DFT results

crystal & case & theory & remark & result \\
\hline
polar-oriented Al0.25Ga0.75N with Si3N4 overlayers & N atom (bonded to 3 Si at 1.73 to 1.80 Å; 1.8 Å from the defect's centre; 1.7 Å into the amorphous Si3N4 from the interface at the N face (000-1) of Al0.25Ga0.75N) at a Si dangling bond (backed by three N) (charge +1; 0.6 Å into the amorphous Si3N4 from the interface at the N face (000-1) of Al0.25Ga0.75N) in a stack & r2SCAN ΔSCF on HSE06 geometries & atoms' shifts narrowly missed their lab check; one small model of the interface; includes this model's interface dipole & ΔEB(N 1s) with respect to the mean EB inside the Al0.25Ga0.75N without the defect 1.13 eV \\
sinoite (Si2N2O) & boron–vacancy complex (B_Si–v_O), charge +1, atom: N with 1 B at 1.47 Å and 2 Si at 1.74 to 1.75 Å, 1.5 Å from the defect & HSE06 ΔSCF on r2SCAN geometries & such values missed their lab check & N 1s binding energy shift with respect to the pristine bulk 0.69 eV \\
dried amorphous SiO2 surface with strained, exposed Si and a free OH density of 1.4 nm⁻² & N atom (bonded to 2 C, and to Si of the surface) of intact adsorbed imidazole, at a coverage of 0.69/nm² & HSE06 ΔSCF on r2SCAN+rVV10 geometries & not checked against measurements; one small patch, and a learned potential made the glass; the surface is metastable, as it has a lower form & core-level N 1s binding-energy shift (relative to N bonded to 2 C in gaseous imidazole) 2.72 eV \\
bare, unpassivated (0001) surface of the α polymorph of Al2O3 & N atom (bonded to 2 C and Si, and to Al of the surface) of intact adsorbed SiMe3(NMe2), at a coverage of 0.73/nm² & r2SCAN ΔSCF on r2SCAN+rVV10 geometries & not checked against measurements & N 1s core-level shift relative to N bonded to 2 C and one Si in gas-phase SiMe3(NMe2) 1.17 eV; initial-state contribution to ΔEB(N 1s), referenced to the N site with one Si and 2 C neighbors in (CH3)3SiN(CH3)2(g) 2.17 eV; relaxation contribution to the N 1s XPS chemical shift (referenced to N with 2 C and one Si as bonded neighbors in TMSDMA vapor) -1.00 eV \\